First-principles data

HI* + Cl* → HCl* + I* on Ru(0001) predosed to 7.9 Cl per nm², 1.02 nm² cell; harmonic transition-state theory on RPBE//rev-vdW-DF2 (remark: the barrier may be too high, as the path starts above the reactants' lowest state); log10 of the backward rate constant in s⁻¹ (300 °C, per site at unit coverages) -6.6
decomposition of surface-bound CHNH to surface-bound CH and NH on silicon-terminated tetragonal MoSi2(112); harmonic transition-state theory on rev-vdW-DF2 (remark: this method missed its lab check on barriers; the surface itself rearranges); log10 of the backward rate constant in s⁻¹ (300 °C, per site at unit coverages) -4.2
the reaction H2O* + O* → 2 OH* on Mo(110) precovered with 10.7 O per nm², 1.12 nm² cell; harmonic transition-state theory on RPBE//rev-vdW-DF2 (remark: the layer has a lower arrangement that the search missed); log10 of the backward rate constant in s⁻¹ (300 °C, per site at unit coverages) 7.3
surface reaction CHCHCHCHCHC(ads) → CHCHCCHCHC(ads) + H(ads) on C49-TiSi2(021) with Si termination (lattice parameters a < c < b); harmonic transition-state theory on r2SCAN+rVV10//rev-vdW-DF2 (remark: the same calculation in rev-vdW-DF2 missed its lab check on barriers; the surface itself rearranges; the barrier may be far too high, as the path may not begin at the reactant's lowest pose); log10 of the backward rate constant in s⁻¹ (300 °C, per site at unit coverages) 1.0
*ZnCl2 → *ZnCl + *Cl on Rh(111) predosed with zinc to 11.9 atoms nm⁻², 1.01 nm² cell; harmonic transition-state theory on RPBE//rev-vdW-DF2 (remark: the surface itself rearranges; the layer rearranges into a higher form than its reference, and a lower one may exist); log10 of the backward rate constant in s⁻¹ (300 °C, per site at unit coverages) 11.1
dissociation of adsorbed CH3NH2 into adsorbed CH2NH2 and H on Mo/N-terminated β-Mo2N(001); harmonic transition-state theory on RPBE//rev-vdW-DF2 (remark: the program warned about an electronic state); log10 of the backward rate constant in s⁻¹ (300 °C, per site at unit coverages) 4.2